Ru3Co2Ni (space group P3m1) by PBEsol => v_t (polycrystal) 3.631 km/s, elastic-constant Debye temperature T_D 524.5 K
B5PAs2Sb2 (space group Imm2) by PBEsol => v_t (polycrystal) 4.535 km/s, elastic-constant Debye temperature T_D 605.8 K